Simulation summary

[BEEF-vdW on rev-vdW-DF2 geometries] clean Co(0001), ordered monolayer of the amine C8H19N (R-NH2 → RNH2*, R = octyl), 3.81 molecules per nm², 1 per cell (remark: not checked against measurements; uncertain by about 0.2 μB): spin moment change Δms of the FM slab on coating = -0.2 μB per molecule